First-principles data

crystal & space group & system & functional & remark & result \\
\hline
clean RuAl(110) surface & - & ordered monolayer of the thiol C6HF5S (R-SH → RS* + ½ H2, R = pentafluorophenyl), grafting density 3.19 molecules/nm², 2 per simulation cell & optB88-vdW on rev-vdW-DF2 geometries & not checked against measurements; r2SCAN+rVV10's magnetism here may be an artefact & energy change per molecule on reaction of the gas with the uncoated surface (negative if energy is released) -2.34 eV \\
indium zinc oxide (amorphous, 2 In per 1 Zn) & - & In atom (bonded to 5 O; 3.94 Å from the defect) at interstitial H (charge +1; as a hydroxyl; nearest metals In at 2.6 Å, In at 2.6 Å, In at 2.9 Å, In at 3.4 Å and In at 3.5 Å) & LAK on r2SCAN geometries & such values missed their lab check, which had only other elements; a learned potential made the glass & ¹¹⁵In quadrupolar coupling constant C_Q -153 MHz \\
corundum-type gallium oxide & - & S-on-O substitution (SO) & r²SCAN & - & Bader charge of the S atom in charge state +4 1.21 e \\
In$_{2}$O$_{3}$ (Ia-3) doped with antimony to 4.8×10²⁰ cm⁻³ (1.56% of the indium sites) & - & neutral dopant in a periodic supercell, site coordinated by 6 O, undoped r2SCAN lattice parameters, without SOC & LAK on r2SCAN geometries & not checked against measurements & ratio of free-electron concentration to dopant concentration 2 \\
amorphous oxide with a metal composition of In:Ga:Zn = 1:3:6 & - & O atom (bonded to 1 In, 1 Ga and 1 Zn at 1.81 to 2.07 Å), defect-free, melt-quenched sample 7 & HSE06 on r2SCAN geometries & such values missed their lab check; a learned potential made the glass & NQCC C_Q for ¹⁷O 5.76 MHz \\
amorphous oxide with a metal composition of In:Ga:Zn = 2:1:3 & - & O atom (bonded to 4 Zn; 3.70 Å from the defect) at an O vacancy with one H 3.7 Å away (charge +1; as H on metal; the missing O was bonded to 3 In and 2 Zn; the metals nearest to the vacant site are Zn at 2.2 Å, In at 2.2 Å, In at 2.3 Å, In at 2.5 Å and Zn at 2.5 Å) & HSE06 on r2SCAN geometries & such values missed their lab check; a learned potential made the glass; the sign means little, as η is near 1 & NQCC C_Q for ¹⁷O 1.89 MHz \\
clean (0001)-oriented surface of La$_{2}$O$_{3}$ in the hexagonal phase & - & reaction LaCl3(py)2* + 3 H* (on O) → La vacancy holding 3 H + LaCl3(py)2(g) (py = pyridine) at a top La atom (originally bonded to 6 O), cell area 1.20 nm² & ωB97M-V//r2SCAN+rVV10 & not checked against measurements; a state may be metastable & desorption energy of the etching product 3.72 eV \\
alpha-alumina & R$\bar{3}$c, no. 167 & Zn-on-Al substitution next to an interstitial H atom ($\mathrm{Zn_{Al}}$–$\mathrm{H_{i}}$), overall spin moment 1 μB when the defect charge is +1, 0 μB when it is 0 & DD-r2SCAN & - & charge-state transition level (0/+) referenced to the VBM 1.58 eV; charge-state transition level (0/+) under the CBM 8.57 eV \\